Relaxed structures from a DFT study of these cases:
- an As dangling bond (backed by two Ga and one As) with added NH2 near the interface of Al2O3 on As-terminated GaAs(001)
- an As dangling bond (backed by two Ga and one As) near the interface of Al2O3 on As-terminated GaAs(001)

They can include metastable forms and reference structures, such as a clean host or a free molecule. Learned potentials proposed many of the starting structures, and made any amorphous part.

A periodic cell (Al56As56Ga48H5NO78, charge -2), relaxed in r2SCAN:
244
Lattice="11.3358 0 0 0 11.3358 0 -0.0883 -0.3394 31.3893" pbc="T T T"
As 9.708 3.425 0.034
As 1.793 1.144 0.07
As 1.126 6.524 0.281
As 7.498 7.132 0.298
As 3.929 3.782 0.443
H 0.095 5.442 0.55
As 10.283 10.114 0.495
As 4.926 10.08 0.754
As 6.583 0.523 1.082
Ga 0.024 2.346 1.437
Ga 8.573 5.185 1.402
Ga 11.244 8.165 1.663
Ga 2.747 5.361 1.774
Ga 2.881 11.15 1.76
Ga 5.459 2.641 1.926
Ga 5.945 8.112 1.883
Ga 8.614 10.797 2.092
As 1.334 3.832 3.119
As 7.155 3.95 3.107
As 9.873 6.662 3.09
As 4.264 6.786 3.134
As 1.46 9.566 3.083
As 9.995 1.131 3.208
As 4.171 1.14 3.38
As 7.15 9.473 3.502
Ga 5.684 5.337 4.531
Ga 11.315 5.295 4.519
Ga 8.546 2.54 4.58
Ga 2.857 8.193 4.562
Ga 0.055 10.976 4.556
Ga 2.717 2.558 4.682
Ga 8.598 7.999 4.718
Ga 5.661 11.018 4.712
As 7.132 1.114 6.039
As 4.254 3.944 6.014
As 1.429 6.725 5.963
As 9.99 9.549 6.029
As 1.388 1.051 6.082
As 9.924 3.936 6.053
As 7.069 6.677 6.087
As 4.227 9.579 6.074
Ga 5.669 2.517 7.423
Ga 2.838 5.35 7.428
Ga 0.049 8.13 7.423
Ga 8.538 10.977 7.422
Ga 11.309 2.481 7.458
Ga 8.495 5.291 7.491
Ga 5.668 8.157 7.452
Ga 2.826 10.998 7.49
As 4.269 1.099 8.871
As 9.911 1.061 8.896
As 1.418 3.906 8.859
As 7.067 3.891 8.904
As 9.932 6.747 8.86
As 4.245 6.756 8.886
As 1.418 9.545 8.89
As 7.101 9.578 8.863
Ga 2.84 2.503 10.286
Ga 8.484 2.474 10.304
Ga -0.013 5.314 10.27
Ga 5.668 5.346 10.291
Ga 2.832 8.156 10.315
Ga 8.512 8.151 10.279
Ga -0.015 10.948 10.288
Ga 5.696 11.021 10.274
As 1.416 1.038 11.671
As 4.251 3.947 11.711
As 9.864 3.944 11.706
As 1.403 6.708 11.715
As 7.107 6.739 11.729
As 4.264 9.611 11.686
As 9.887 9.557 11.741
As 7.106 1.064 11.755
Ga 11.27 2.446 13.003
Ga 5.708 2.565 13.1
Ga 11.281 8.082 13.112
Ga 5.703 8.218 13.073
Ga 2.853 11.006 13.13
Ga 2.814 5.316 13.163
Ga 8.471 5.329 13.233
Ga 8.506 10.976 13.213
As 1.364 3.771 14.436
As 9.965 1.095 14.542
As 4.277 1.187 14.48
As 4.303 6.82 14.502
As 1.397 9.499 14.464
As 7.047 9.544 14.623
As 7.053 3.892 14.682
As 9.925 6.727 14.672
Ga 11.236 5.031 15.919
Ga 2.843 8.183 15.926
Ga 0.129 10.988 15.905
Ga 5.667 11.136 15.914
Ga 2.812 2.495 15.974
Ga 5.503 5.314 16.017
Ga 8.541 2.43 16.083
Ga 8.555 8.229 16.121
As 1.938 6.056 17.013
As 9.593 10.155 17.149
As 3.701 10.217 17.173
As 1.861 0.633 17.396
As 3.721 4.332 17.428
As 10.118 3.591 17.52
As 7.065 6.696 17.492
As 7.04 1.03 17.553
H 5.945 2.12 17.72
H 1.464 6.281 18.432
Al 8.68 5.202 18.613
Al 10.014 9.856 19.426
Al 4.22 10.307 19.526
O 9.73 6.1 19.702
Al 6.365 7.428 19.684
O 10.867 8.338 19.952
O 5.058 8.782 20.015
O 5.297 0.325 20.129
O 8.375 10.141 20.117
O 8.156 4.346 20.187
O 2.195 7.491 20.23
O 2.553 10.321 20.215
Al 7.248 0.141 20.305
O 2.71 1.969 20.347
O 5.061 6.3 20.305
Al 1.159 9.07 20.405
O 0.044 10.656 20.435
Al 1.458 0.568 20.506
O 5.448 3.269 20.499
O 8.227 1.616 20.583
Al 4.423 1.811 20.664
O 0.241 1.958 20.654
O 0.335 4.619 20.669
Al 3.913 7.594 20.675
O 2.817 4.66 20.789
Al 1.538 5.897 20.81
O 7.716 7.742 20.773
Al 7.218 3.082 20.872
Al 9.572 7.42 20.917
Al 1.519 3.262 21.011
Al 9.872 4.756 20.953
Al 4.572 4.78 21.116
Al 9.96 1.655 21.319
Al 7.838 9.224 21.855
O 9.662 3.263 22.091
O 9.573 8.899 22.138
O 7.197 10.92 22.137
O 9.739 6.07 22.178
O 1.025 9.034 22.176
O 1.73 0.631 22.372
O 4.389 1.655 22.432
O 3.732 7.782 22.401
Al 10.9 10.112 22.412
O 10.085 0.379 22.508
O 1.34 6.348 22.53
O 6.989 2.855 22.649
O 4.828 5.008 22.774
O 1.498 3.441 22.952
Al 2.058 7.905 23.025
O 4.158 10.272 22.976
Al 3.339 0.363 23.118
O 6.657 8.535 23.162
Al 4.91 8.813 23.274
Al 8.573 3.041 23.468
Al 5.574 2.266 23.558
Al 1.355 1.814 23.707
Al 7.567 0.134 23.787
Al 1.33 5.067 23.765
Al 9.561 5.951 23.909
O 11.209 10.325 24.193
O 8.615 1.515 24.27
O 8.508 4.53 24.347
O 8.739 7.394 24.444
O 6.057 0.779 24.473
Al 4.627 5.121 24.499
Al 10.063 0.395 24.596
O 2.724 1.063 24.617
O 11.24 1.831 24.636
O 2.777 5.611 24.638
O 8.682 10.367 24.602
O 11.105 5.388 24.674
O 2.045 8.456 24.674
O 5.03 3.36 24.751
Al 6.705 7.694 24.825
O 4.901 8.274 24.945
O 6.284 5.975 25.046
Al 9.107 8.839 25.391
Al 0.752 9.471 25.401
Al 7.55 4.971 25.803
Al 3.438 8.997 25.869
Al 5.623 0.275 26.152
O 4.231 10.568 26.151
O 7.535 8.518 26.265
O 10.713 8.691 26.296
Al 2.776 0.536 26.426
O 1.885 10.272 26.39
O 10.322 0.457 26.48
Al 11.256 2.006 26.462
Al 4.92 3.339 26.515
O 4.177 4.902 26.481
Al 10.812 5.138 26.542
Al 2.773 5.932 26.451
O 8.995 5.702 26.6
O 1.657 2.033 26.741
O 4.524 1.601 26.788
O 6.662 3.807 26.818
O 10.483 3.48 26.967
O 1.156 5.538 26.971
O 3.192 7.609 26.973
O 6.981 0.013 27.111
Al 7.648 8.377 27.997
Al 11.097 8.592 28.137
Al 10.369 0.2 28.253
Al 8.827 5.729 28.397
O 2.665 0.636 28.464
O 7.342 6.707 28.457
O 11.183 1.72 28.612
Al 1.751 2.348 28.556
Al 6.803 3.638 28.622
O 10.546 5.548 28.608
O 9.369 8.441 28.606
O 0.218 10.24 28.649
Al 4.421 1.392 28.688
O 3.51 2.993 28.681
O 1.058 7.561 28.682
Al 2.976 7.651 28.775
Al 6.977 0.065 28.866
O 6.104 2.085 28.864
O 8.457 4.085 28.87
Al 1.04 5.686 28.932
O 8.886 -0.205 29.038
Al 10.49 3.502 29.03
O 2.906 5.824 29.038
O 5.127 -0.202 29.105
O 0.971 3.856 29.14
O 5.596 4.843 29.214
O 4.83 7.743 29.302
O 7.052 9.447 29.278
O 2.98 9.364 29.367
Al 1.799 10.695 29.476
Al 3.898 4.436 29.661
Al 6.053 6.498 29.736
Al 4.788 9.515 29.745
Al 8.792 9.569 30.003
H 6.652 1.602 30.615
N 7.161 0.732 30.76
H 8.116 1.072 30.966

A periodic cell (Al56As56Ga48H5NO78), relaxed in r2SCAN:
244
Lattice="11.3358 0 0 0 11.3358 0 -0.0883 -0.3394 31.3893" pbc="T T T"
As 9.687 3.475 0.073
As 3.654 3.513 0.259
As 1.132 6.512 0.289
As 0.871 0.352 0.399
As 7.528 7.262 0.36
H 0.061 5.453 0.505
As 10.264 10.009 0.564
As 4.884 10.107 0.734
As 6.569 0.497 1.212
Ga 8.556 5.238 1.443
Ga 11.191 2.451 1.645
Ga 2.702 5.231 1.715
Ga 5.363 2.648 1.786
Ga 0.014 8.045 1.814
Ga 5.876 8.115 1.907
Ga 2.764 10.96 1.896
Ga 8.615 10.797 2.312
As 7.071 3.921 3.049
As 9.851 6.627 3.148
As 4.226 6.683 3.091
As 1.33 3.793 3.18
As 4.122 1.106 3.316
As 1.436 9.436 3.267
As 9.967 1.129 3.365
As 7.114 9.396 3.566
Ga 5.647 5.28 4.54
Ga 8.417 2.53 4.628
Ga 11.283 5.241 4.586
Ga 2.856 8.021 4.647
Ga 2.717 2.488 4.723
Ga 0.032 10.922 4.683
Ga 5.603 10.975 4.718
Ga 8.56 7.931 4.795
As 4.228 3.899 6.035
As 1.393 6.634 6.036
As 1.386 1.009 6.132
As 7.054 1.068 6.064
As 9.862 3.886 6.072
As 7.024 6.602 6.116
As 4.201 9.505 6.08
As 9.941 9.494 6.085
Ga 11.27 2.436 7.488
Ga 5.625 2.476 7.47
Ga 8.46 5.242 7.539
Ga 2.812 5.272 7.491
Ga 0.019 8.079 7.478
Ga 5.644 8.106 7.486
Ga 2.812 10.927 7.529
Ga 8.486 10.94 7.461
As 4.24 1.043 8.896
As 9.876 1.017 8.912
As 1.379 3.846 8.892
As 7.037 3.84 8.933
As 4.218 6.707 8.907
As 9.899 6.699 8.89
As 1.394 9.494 8.918
As 7.067 9.531 8.888
Ga 2.808 2.444 10.318
Ga 8.46 2.431 10.338
Ga 5.645 5.305 10.32
Ga 11.296 5.27 10.306
Ga 2.81 8.107 10.348
Ga 8.486 8.112 10.311
Ga 11.296 10.907 10.311
Ga 5.672 10.977 10.31
As 1.389 0.991 11.693
As 4.225 3.902 11.718
As 9.838 3.903 11.727
As 1.38 6.663 11.734
As 7.082 6.699 11.746
As 4.239 9.569 11.706
As 7.083 1.023 11.776
As 9.866 9.52 11.754
Ga 11.253 2.413 13.024
Ga 5.687 2.533 13.118
Ga 11.261 8.047 13.129
Ga 5.683 8.181 13.093
Ga 2.8 5.275 13.179
Ga 8.492 10.941 13.233
Ga 2.834 10.967 13.154
Ga 8.45 5.294 13.255
As 1.355 3.735 14.447
As 4.258 1.157 14.492
As 4.285 6.781 14.511
As 1.381 9.458 14.473
As 9.951 1.063 14.553
As 7.033 9.508 14.627
As 7.034 3.86 14.696
As 9.905 6.695 14.68
Ga 11.23 5.006 15.918
Ga 2.831 8.149 15.937
Ga 0.11 10.946 15.908
Ga 5.66 11.105 15.913
Ga 2.799 2.466 15.994
Ga 5.487 5.285 16.033
Ga 8.537 2.408 16.091
Ga 8.535 8.196 16.13
As 1.922 6.032 17.026
As 9.572 10.123 17.142
As 3.703 10.177 17.163
As 1.849 0.589 17.396
As 3.704 4.31 17.444
As 7.042 1.001 17.547
As 10.118 3.576 17.516
As 7.039 6.684 17.506
H 5.945 2.089 17.718
H 1.434 6.254 18.446
Al 8.703 5.223 18.581
Al 10.052 9.854 19.41
Al 4.258 10.281 19.507
O 9.742 6.137 19.673
Al 6.409 7.416 19.725
O 10.923 8.344 19.957
O 5.091 8.759 20.029
O 5.316 0.316 20.087
O 8.194 4.364 20.145
O 8.427 10.154 20.119
O 2.73 2.018 20.227
O 2.259 7.526 20.221
O 2.591 10.336 20.173
Al 7.281 0.145 20.279
Al 1.488 0.595 20.381
O 5.486 3.277 20.401
O 5.139 6.285 20.449
Al 1.211 9.099 20.386
O 0.076 10.673 20.395
Al 4.445 1.826 20.546
O 8.261 1.626 20.556
O 0.266 1.987 20.592
O 0.364 4.661 20.598
Al 3.958 7.582 20.713
Al 7.25 3.095 20.8
O 2.852 4.714 20.777
Al 1.557 5.945 20.755
O 7.759 7.767 20.793
Al 1.544 3.299 20.904
Al 9.898 4.781 20.909
Al 9.607 7.442 20.907
Al 4.598 4.724 21.114
Al 9.993 1.684 21.273
Al 7.888 9.26 21.864
O 9.708 3.295 22.055
O 9.624 8.92 22.141
O 7.217 10.942 22.11
O 9.753 6.08 22.159
O 1.086 9.082 22.162
O 1.79 0.644 22.251
O 4.388 1.752 22.317
O 3.777 7.744 22.45
Al 10.952 10.138 22.378
O 10.16 0.42 22.482
O 1.337 6.398 22.482
O 7.016 2.963 22.576
O 4.848 4.565 22.835
O 1.506 3.483 22.85
O 4.171 10.279 22.921
Al 3.42 0.422 22.995
Al 2.079 7.935 23.022
O 6.695 8.554 23.175
Al 4.952 8.841 23.269
Al 5.443 2.666 23.411
Al 8.576 3.098 23.402
Al 1.363 1.837 23.518
Al 7.513 0.253 23.743
Al 1.326 5.09 23.673
Al 9.553 5.975 23.883
O 8.643 1.576 24.207
O 11.217 10.345 24.183
O 5.997 0.994 24.295
O 8.514 4.546 24.359
Al 10.064 0.437 24.489
O 2.743 1.169 24.468
O -0.03 1.864 24.534
O 8.774 7.427 24.46
O 8.666 10.44 24.545
Al 4.611 5.103 24.574
O 11.12 5.405 24.63
O 2.765 5.646 24.573
O 2.05 8.5 24.683
Al 6.749 7.708 24.833
O 4.961 3.365 24.932
O 4.931 8.277 24.944
O 6.3 5.972 25.009
Al 9.124 8.924 25.353
Al 0.767 9.54 25.421
Al 7.521 4.937 25.822
Al 3.477 9.037 25.807
Al 5.563 0.427 25.909
O 4.227 10.64 25.894
Al 2.839 0.582 26.156
Al 0 2.05 26.302
O 7.595 8.535 26.288
O 10.717 8.788 26.332
O 10.371 0.556 26.421
Al 2.737 6.078 26.367
O 1.912 10.382 26.391
O 4.158 5.088 26.47
Al 10.841 5.16 26.459
O 9.013 5.654 26.612
Al 4.736 3.433 26.708
O 6.958 0.095 26.786
O 4.446 1.559 26.802
O 1.704 1.914 26.792
O 10.636 3.504 26.932
O 6.573 3.877 26.938
O 1.143 5.66 26.963
O 3.173 7.72 26.977
Al 7.764 8.42 28.023
Al 10.389 0.33 28.177
Al 11.087 8.719 28.181
O 3.801 3.195 28.403
Al 8.859 5.672 28.393
Al 6.94 0.162 28.487
Al 1.684 2.367 28.55
O 7.458 6.753 28.522
O 0.241 10.382 28.648
Al 4.438 1.442 28.712
O 11.2 1.796 28.722
Al 6.835 3.609 28.701
O 10.566 5.531 28.693
O 1.046 7.656 28.717
O 9.388 8.705 28.71
O 8.805 0.05 28.838
Al 2.988 7.74 28.777
O 6.267 1.96 28.942
O 8.514 4.026 28.871
Al 1.061 5.769 28.91
O 5.155 -0.175 28.963
O 2.66 0.927 29.047
Al 10.548 3.557 29.065
O 1.075 3.916 29.136
O 2.925 5.923 29.083
O 7.019 9.571 29.155
O 4.872 7.792 29.297
O 5.687 4.875 29.389
O 3.012 9.466 29.371
Al 1.791 10.758 29.549
Al 3.925 4.512 29.628
Al 4.876 9.57 29.691
Al 6.131 6.577 29.758
Al 8.615 10.018 30.024
H 6.988 0.975 30.448
N 7.521 0.278 30.985
H 8.313 0.895 31.267

A periodic cell (Al56As56Ga48H5NO78), relaxed in r2SCAN:
244
Lattice="11.3358 0 0 0 11.3358 0 -0.0883 -0.3394 31.3893" pbc="T T T"
As 9.685 3.492 0.031
As 3.656 3.498 0.262
As 1.127 6.52 0.283
As 7.518 7.262 0.322
As 0.853 0.368 0.389
H 0.056 5.458 0.489
As 10.306 9.984 0.574
As 4.831 10.103 0.768
As 6.527 0.525 1.077
Ga 8.537 5.238 1.405
Ga 11.161 2.475 1.627
Ga 2.695 5.226 1.697
Ga 0.022 8.024 1.839
Ga 5.322 2.624 1.851
Ga 5.881 8.118 1.895
Ga 2.725 10.977 1.908
Ga 8.564 10.854 2.159
As 7.053 3.93 3.037
As 9.813 6.634 3.135
As 4.213 6.694 3.071
As 1.302 3.813 3.167
As 4.063 1.116 3.347
As 9.922 1.129 3.312
As 1.415 9.447 3.278
As 7.109 9.466 3.503
Ga 5.63 5.295 4.526
Ga 8.396 2.535 4.606
Ga 11.252 5.257 4.573
Ga 2.849 8.033 4.64
Ga 2.667 2.514 4.731
Ga 11.321 10.941 4.661
Ga 5.579 10.995 4.704
Ga 8.531 7.984 4.757
As 4.204 3.917 6.023
As 1.371 6.647 6.02
As 1.34 1.021 6.123
As 7.032 1.084 6.052
As 9.839 3.892 6.055
As 7.005 6.637 6.085
As 4.187 9.52 6.07
As 9.915 9.513 6.075
Ga 5.602 2.493 7.457
Ga 11.239 2.45 7.486
Ga 2.789 5.288 7.481
Ga 8.437 5.265 7.509
Ga -0.001 8.094 7.462
Ga 5.624 8.12 7.477
Ga 2.784 10.943 7.51
Ga 8.46 10.957 7.452
As 9.848 1.03 8.907
As 4.216 1.056 8.88
As 1.357 3.86 8.882
As 7.016 3.862 8.913
As 4.196 6.722 8.897
As 9.878 6.71 8.872
As 1.372 9.508 8.904
As 7.045 9.544 8.879
Ga 2.787 2.456 10.307
Ga 8.433 2.45 10.326
Ga 5.623 5.318 10.308
Ga 11.273 5.284 10.294
Ga 2.789 8.122 10.338
Ga 8.467 8.122 10.298
Ga 11.274 10.92 10.3
Ga 5.647 10.991 10.298
As 1.368 1.003 11.682
As 4.205 3.913 11.707
As 9.817 3.916 11.717
As 1.36 6.676 11.724
As 7.062 6.71 11.735
As 9.846 9.529 11.743
As 4.218 9.581 11.697
As 7.06 1.036 11.764
Ga 11.232 2.423 13.014
Ga 5.665 2.543 13.11
Ga 11.242 8.058 13.121
Ga 5.664 8.193 13.084
Ga 2.814 10.979 13.146
Ga 2.78 5.285 13.169
Ga 8.429 5.305 13.246
Ga 8.472 10.952 13.221
As 1.335 3.744 14.438
As 9.933 1.071 14.543
As 4.239 1.166 14.485
As 4.268 6.79 14.503
As 1.362 9.469 14.466
As 7.016 9.517 14.62
As 7.015 3.869 14.686
As 9.887 6.703 14.672
Ga 11.21 5.012 15.912
Ga 2.813 8.158 15.928
Ga 0.093 10.957 15.904
Ga 5.644 11.115 15.905
Ga 2.781 2.476 15.988
Ga 5.469 5.292 16.026
Ga 8.517 2.415 16.082
Ga 8.521 8.204 16.123
As 1.902 6.042 17.016
As 9.556 10.132 17.139
As 3.688 10.184 17.156
As 1.836 0.597 17.395
As 3.685 4.32 17.438
As 7.026 1.008 17.539
As 10.103 3.574 17.509
As 7.033 6.681 17.498
H 5.929 2.096 17.712
H 1.413 6.266 18.435
Al 8.691 5.217 18.584
Al 10.044 9.856 19.405
Al 4.253 10.275 19.498
O 9.742 6.13 19.667
Al 6.408 7.409 19.716
O 10.915 8.345 19.944
O 5.084 8.749 20.013
O 5.317 0.303 20.087
O 8.418 10.158 20.119
O 8.183 4.367 20.158
O 2.253 7.515 20.211
O 2.587 10.331 20.171
Al 7.274 0.15 20.279
O 2.742 2.007 20.254
Al 1.488 0.59 20.387
O 5.488 3.264 20.416
O 5.141 6.272 20.438
Al 1.206 9.091 20.378
O 0.072 10.67 20.396
O 8.259 1.628 20.549
Al 4.455 1.811 20.571
O 0.269 1.983 20.587
O 0.365 4.65 20.599
Al 3.956 7.567 20.694
Al 7.249 3.091 20.82
O 2.854 4.705 20.784
Al 1.558 5.933 20.754
O 7.761 7.768 20.778
Al 1.546 3.289 20.918
Al 9.898 4.779 20.906
Al 9.606 7.441 20.898
Al 4.603 4.716 21.124
Al 9.993 1.685 21.266
Al 7.886 9.265 21.849
O 9.704 3.293 22.051
O 9.621 8.926 22.134
O 7.213 10.95 22.115
O 9.758 6.082 22.15
O 1.08 9.072 22.153
O 1.781 0.639 22.261
O 4.426 1.702 22.343
O 3.78 7.73 22.428
Al 10.952 10.148 22.362
O 10.151 0.425 22.475
O 1.337 6.388 22.478
O 7.018 2.92 22.6
O 4.861 4.558 22.838
O 1.504 3.468 22.86
O 4.153 10.256 22.939
Al 3.409 0.4 22.999
Al 2.086 7.926 23.003
O 6.694 8.55 23.151
Al 4.95 8.824 23.255
Al 8.588 3.088 23.411
Al 1.367 1.826 23.547
Al 5.462 2.602 23.461
Al 7.528 0.25 23.748
Al 1.324 5.081 23.673
Al 9.556 5.969 23.873
O 8.658 1.574 24.222
O 11.232 10.365 24.16
O 8.515 4.546 24.347
O 6.049 0.955 24.419
O 8.766 7.419 24.44
Al 10.074 0.44 24.505
O 2.757 1.144 24.472
O -0.023 1.854 24.568
Al 4.609 5.083 24.567
O 11.116 5.398 24.624
O 2.767 5.636 24.563
O 8.673 10.443 24.555
O 2.076 8.496 24.658
Al 6.748 7.699 24.803
O 4.918 3.337 24.933
O 4.938 8.266 24.928
O 6.296 5.968 24.985
Al 9.133 8.913 25.323
Al 0.802 9.548 25.368
Al 7.52 4.948 25.804
Al 3.502 9.039 25.804
O 4.296 10.616 25.976
Al 5.663 0.387 26.074
Al 2.887 0.574 26.162
O 7.583 8.554 26.248
O 10.751 8.772 26.259
O 10.357 0.532 26.442
Al 0.003 2.026 26.351
Al 2.738 6.067 26.351
O 1.948 10.367 26.358
O 4.156 5.076 26.467
Al 10.83 5.153 26.456
O 9.007 5.669 26.596
Al 4.718 3.413 26.711
O 4.45 1.546 26.831
O 1.725 1.906 26.77
O 10.617 3.499 26.936
O 6.558 3.901 26.898
O 1.144 5.639 26.943
O 3.172 7.711 26.959
O 6.982 0.107 27.097
Al 7.724 8.424 27.975
Al 11.142 8.681 28.069
Al 10.403 0.316 28.203
O 3.638 3.196 28.387
Al 8.844 5.706 28.381
Al 1.769 2.421 28.513
O 7.407 6.763 28.475
O 9.443 8.533 28.592
O 0.238 10.334 28.616
Al 4.414 1.433 28.73
O 11.23 1.795 28.671
Al 6.776 3.694 28.667
O 10.557 5.529 28.658
O 1.052 7.628 28.673
Al 6.976 0.084 28.843
Al 2.961 7.73 28.753
O 6.065 2.143 28.93
O 8.456 4.078 28.874
Al 1.05 5.758 28.885
O 8.944 -0.072 29.041
O 2.642 0.912 29.04
Al 10.561 3.553 29.022
O 5.127 -0.19 29.076
O 1.06 3.924 29.132
O 2.905 5.927 29.084
O 5.611 4.938 29.343
O 4.834 7.846 29.286
O 7.171 9.517 29.26
O 2.921 9.452 29.38
Al 1.743 10.775 29.542
Al 3.882 4.506 29.618
Al 6.089 6.62 29.725
Al 4.705 9.588 29.763
Al 8.896 9.697 29.913
H 6.616 1.586 30.589
N 7.134 0.724 30.764
H 8.077 1.085 30.985

A periodic cell (Al56As56Ga48H5NO78), relaxed in r2SCAN:
244
Lattice="11.3358 0 0 0 11.3358 0 -0.0883 -0.3394 31.3893" pbc="T T T"
As 1.605 6.935 0.134
As 3.627 3.507 0.244
As 10.112 3.929 0.169
H 11.188 5.014 0.312
As 7.498 7.275 0.347
As 0.85 0.362 0.387
As 10.299 9.978 0.587
As 4.82 10.101 0.774
As 6.512 0.539 1.096
Ga 2.685 5.338 1.589
Ga 8.489 5.349 1.558
Ga 11.279 2.433 1.721
Ga 0.154 7.978 1.717
Ga 5.293 2.643 1.825
Ga 5.854 8.128 1.919
Ga 2.724 10.959 1.918
Ga 8.557 10.843 2.175
As 7.04 3.921 3.049
As 4.227 6.688 3.092
As 9.902 6.691 3.131
As 1.375 3.873 3.156
As 4.073 1.12 3.341
As 9.915 1.134 3.313
As 1.405 9.446 3.28
As 7.113 9.462 3.517
Ga 5.649 5.328 4.548
Ga 8.411 2.553 4.621
Ga 11.281 5.263 4.575
Ga 2.865 8.052 4.635
Ga 2.712 2.55 4.728
Ga 0.016 10.954 4.663
Ga 5.594 11.009 4.71
Ga 8.582 8.014 4.755
As 4.237 3.937 6.04
As 1.393 6.664 6.023
As 1.364 1.057 6.111
As 7.047 1.098 6.059
As 9.86 3.91 6.058
As 7.053 6.659 6.084
As 4.202 9.535 6.073
As 9.938 9.546 6.088
Ga 5.623 2.507 7.471
Ga 11.261 2.467 7.488
Ga 2.808 5.307 7.487
Ga 8.461 5.283 7.519
Ga 0.018 8.11 7.465
Ga 5.65 8.137 7.472
Ga 2.799 10.966 7.505
Ga 8.476 10.976 7.464
As 4.23 1.072 8.885
As 9.868 1.051 8.911
As 1.374 3.878 8.886
As 7.037 3.88 8.92
As 4.22 6.741 8.895
As 9.899 6.73 8.879
As 1.391 9.529 8.902
As 7.061 9.561 8.885
Ga 2.801 2.473 10.312
Ga 8.451 2.468 10.332
Ga 5.639 5.335 10.313
Ga 11.292 5.302 10.3
Ga 2.808 8.141 10.335
Ga 8.482 8.138 10.304
Ga 11.289 10.935 10.304
Ga 5.66 11.006 10.303
As 1.382 1.019 11.687
As 4.218 3.931 11.712
As 9.834 3.934 11.721
As 1.378 6.696 11.724
As 7.076 6.727 11.74
As 9.86 9.546 11.748
As 4.231 9.598 11.701
As 7.074 1.053 11.765
Ga 11.244 2.439 13.018
Ga 5.678 2.558 13.111
Ga 11.258 8.074 13.124
Ga 5.675 8.209 13.088
Ga 2.79 5.303 13.174
Ga 2.825 10.994 13.151
Ga 8.482 10.968 13.224
Ga 8.443 5.32 13.25
As 1.342 3.761 14.442
As 9.941 1.087 14.546
As 4.249 1.182 14.487
As 4.276 6.808 14.506
As 1.371 9.487 14.473
As 7.024 9.535 14.623
As 7.026 3.884 14.687
As 9.902 6.718 14.674
Ga 11.216 5.025 15.923
Ga 2.82 8.172 15.936
Ga 0.1 10.975 15.91
Ga 5.65 11.132 15.912
Ga 2.792 2.494 15.988
Ga 5.478 5.308 16.024
Ga 8.523 2.427 16.086
Ga 8.532 8.217 16.12
As 1.914 6.051 17.019
As 9.557 10.15 17.137
As 3.688 10.209 17.162
As 1.839 0.622 17.4
As 3.699 4.33 17.437
As 7.029 1.025 17.549
As 10.1 3.587 17.52
As 7.041 6.697 17.486
H 5.935 2.116 17.722
H 1.428 6.272 18.437
Al 8.672 5.22 18.595
Al 10.033 9.873 19.405
Al 4.247 10.32 19.503
O 9.731 6.132 19.668
Al 6.389 7.443 19.688
O 10.897 8.359 19.94
O 5.083 8.798 20.004
O 5.31 0.346 20.106
O 8.408 10.18 20.12
O 8.164 4.377 20.18
O 2.229 7.53 20.205
O 2.581 10.349 20.186
Al 7.262 0.17 20.286
O 2.733 2.016 20.29
Al 1.476 0.605 20.399
O 5.101 6.317 20.353
Al 1.192 9.101 20.379
O 0.062 10.682 20.401
O 5.465 3.309 20.478
O 8.23 1.65 20.581
Al 4.447 1.849 20.614
O 0.255 1.997 20.606
O 0.349 4.663 20.624
Al 3.939 7.613 20.666
O 2.835 4.71 20.767
Al 1.551 5.943 20.768
O 7.745 7.781 20.759
Al 7.222 3.117 20.87
Al 1.538 3.307 20.935
Al 9.883 4.786 20.914
Al 9.592 7.448 20.889
Al 4.583 4.796 21.141
Al 9.976 1.693 21.281
Al 7.875 9.262 21.839
O 9.679 3.298 22.07
O 9.741 6.093 22.147
O 9.608 8.929 22.133
O 7.21 10.947 22.127
O 1.067 9.074 22.154
O 1.759 0.641 22.276
O 4.425 1.686 22.387
O 3.764 7.786 22.397
Al 10.941 10.15 22.366
O 10.128 0.425 22.484
O 1.351 6.394 22.495
O 6.982 2.905 22.658
O 4.816 4.907 22.823
O 1.513 3.477 22.878
Al 3.376 0.374 22.998
Al 2.087 7.94 23.006
O 4.195 10.276 22.977
O 6.705 8.548 23.16
Al 4.957 8.815 23.255
Al 8.578 3.074 23.437
Al 1.375 1.838 23.567
Al 5.536 2.357 23.571
Al 1.344 5.095 23.7
Al 7.574 0.189 23.763
Al 9.552 5.961 23.864
O 8.653 1.553 24.243
O 11.251 10.377 24.156
O 8.524 4.536 24.364
Al 10.092 0.434 24.518
O 6.082 0.85 24.471
O 2.76 1.122 24.486
O 8.768 7.402 24.454
O -0.021 1.859 24.582
Al 4.608 5.114 24.553
O 11.107 5.392 24.614
O 2.739 5.644 24.638
O 8.704 10.413 24.577
O 2.094 8.524 24.658
Al 6.756 7.681 24.81
O 4.938 3.335 24.857
O 4.944 8.238 24.923
O 6.317 5.967 25.04
Al 9.138 8.883 25.349
Al 0.808 9.555 25.371
Al 7.531 4.938 25.819
Al 3.514 8.972 25.819
O 4.275 10.562 26.024
Al 5.664 0.291 26.128
Al 2.88 0.545 26.177
O 7.585 8.532 26.267
O 10.758 8.764 26.253
O 10.36 0.52 26.44
Al 0.011 2.012 26.368
Al 10.828 5.145 26.425
O 1.904 10.386 26.393
O 4.182 5.024 26.458
Al 2.744 6.008 26.455
O 9.016 5.649 26.628
Al 4.745 3.37 26.655
O 4.481 1.513 26.817
O 1.736 1.905 26.774
O 10.608 3.492 26.932
O 6.579 3.842 26.881
O 1.109 5.612 26.965
O 3.176 7.683 26.991
O 7 0.038 27.124
Al 7.723 8.399 27.995
Al 11.148 8.665 28.06
Al 10.404 0.291 28.196
O 3.672 3.149 28.377
Al 8.845 5.666 28.414
Al 1.802 2.407 28.513
O 7.419 6.735 28.509
Al 6.788 3.647 28.65
O 9.45 8.519 28.587
O 0.23 10.316 28.63
Al 4.436 1.412 28.743
O 11.21 1.782 28.651
O 10.543 5.489 28.729
O 1.043 7.606 28.655
Al 2.94 7.699 28.809
Al 6.981 0.078 28.872
O 6.116 2.08 28.945
Al 10.569 3.54 28.923
O 8.476 4.009 28.886
Al 1.035 5.737 28.944
O 2.921 5.855 28.938
O 2.653 0.891 29.034
O 5.142 -0.209 29.104
O 8.953 -0.079 29.054
O 1.062 3.887 29.123
O 5.636 4.897 29.339
O 4.834 7.814 29.314
O 2.932 9.453 29.349
O 7.188 9.499 29.286
Al 1.75 10.756 29.533
Al 3.895 4.48 29.583
Al 6.085 6.586 29.747
Al 4.697 9.561 29.771
Al 8.918 9.676 29.912
H 6.865 1.646 30.652
N 7.23 0.709 30.804
H 8.22 0.83 31.014
